Calculated properties

Ag₅Pd₆Nb in Cmmm by r²SCAN -> 400–700 nm absorption cross section per volume of a sphere in water in the small-particle limit 12 μm²/μm³, 700–1350 nm absorption cross section per volume of a sphere in water in the small-particle limit 3.7 μm²/μm³
In₂Ir₅B₄ in Cm by r²SCAN -> 400–700 nm absorption cross section per volume of a sphere in water in the small-particle limit 10 μm²/μm³, 700–1350 nm absorption cross section per volume of a sphere in water in the small-particle limit 4.5 μm²/μm³
Pd₂Nb in Immm by r²SCAN -> 400–700 nm absorption cross section per volume of a sphere in water in the small-particle limit 11 μm²/μm³, 700–1350 nm absorption cross section per volume of a sphere in water in the small-particle limit 4.5 μm²/μm³
AlCoMn₂ in F4̄3m by r²SCAN -> 400–700 nm absorption cross section per volume of a sphere in water in the small-particle limit 9.5 μm²/μm³, 700–1350 nm absorption cross section per volume of a sphere in water in the small-particle limit 2.7 μm²/μm³
NbBiSe₂ in R3̄m by r²SCAN -> 400–700 nm absorption cross section per volume of a sphere in water in the small-particle limit 25 μm²/μm³, 700–1350 nm absorption cross section per volume of a sphere in water in the small-particle limit 4.9 μm²/μm³
InZn₃Ag₄La₂ in P4̄m2 by r²SCAN -> 400–700 nm absorption cross section per volume of a sphere in water in the small-particle limit 27 μm²/μm³, 700–1350 nm absorption cross section per volume of a sphere in water in the small-particle limit 4.8 μm²/μm³
D023 HfAl3 in I4/mmm by r²SCAN -> 400–700 nm absorption cross section per volume of a sphere in water in the small-particle limit 11 μm²/μm³, 700–1350 nm absorption cross section per volume of a sphere in water in the small-particle limit 3.9 μm²/μm³
Ti4GaSbN2 in P-6m2 by r²SCAN -> 400–700 nm absorption cross section per volume of a sphere in water in the small-particle limit 17 μm²/μm³, 700–1350 nm absorption cross section per volume of a sphere in water in the small-particle limit 5.1 μm²/μm³
PtPd₈Sr₃ in R3̄m by r²SCAN -> 400–700 nm absorption cross section per volume of a sphere in water in the small-particle limit 20 μm²/μm³, 700–1350 nm absorption cross section per volume of a sphere in water in the small-particle limit 5.3 μm²/μm³
PdNi₆V₂ in C2/m by r²SCAN -> 400–700 nm absorption cross section per volume of a sphere in water in the small-particle limit 7.7 μm²/μm³, 700–1350 nm absorption cross section per volume of a sphere in water in the small-particle limit 2.4 μm²/μm³
Zr2AlSi in Amm2 by r²SCAN -> 400–700 nm absorption cross section per volume of a sphere in water in the small-particle limit 14 μm²/μm³, 700–1350 nm absorption cross section per volume of a sphere in water in the small-particle limit 5.9 μm²/μm³
Al₂Ir₃Mg in P4/mmm by r²SCAN -> 400–700 nm absorption cross section per volume of a sphere in water in the small-particle limit 18 μm²/μm³, 700–1350 nm absorption cross section per volume of a sphere in water in the small-particle limit 9.4 μm²/μm³